compound  symmetry  system  theory  remark  enthalpy of formation [eV/atom]
CsCl-type DyAl  -  -  BEEF-vdW  -  -0.30
Ti2Ru  No. 63  -  PET-OMAD-S (machine-learned potential)  -  -0.52
Ru2CoNi  P-6m2  -  PET-OMat-S (machine-learned potential)  -  0.15
Ti4VN4  I4/m  -  HSE06  doubtful: it includes the strain energy of another functional's geometry  -1.65
La3Cu2Sn2  No. 71  -  MACE-MPA-0 (machine-learned potential)  -  -0.54
GeBiGaTe4  No. 12  2D sheet, 1 layer thick  rVV10  -  -0.07
VRu3  No. 194  -  mBEEF  doubtful: it includes the strain energy of another functional's geometry  -0.14
Ga3SeS2  No. 8  2D sheet, 1 layer thick  LDA  doubtful: it includes the strain energy of another functional's geometry  -0.65
Y2CuAs2  No. 194  -  r2SCAN  -  -1.37
GaSnTe  R-3m  -  r2SCAN+D3(BJ)  -  -0.20
BaSrCa4P2Sb2  No. 107  -  LDA  -  -1.04
Ti2TaNbCo4Al4  Cm  -  MS0  doubtful: it includes the strain energy of another functional's geometry  -0.36
Hf3TiMn3Ir  No. 47  -  r2SCAN  doubtful  -0.30
Cs3RbLi4Si2O8  No. 1  -  r2SCAN  -  -2.42
Zr3Nb3Au2  No. 155  -  MACE-MPA-0 (machine-learned potential)  -  -0.19
CrCo5  No. 8  -  r2SCAN  doubtful  0.15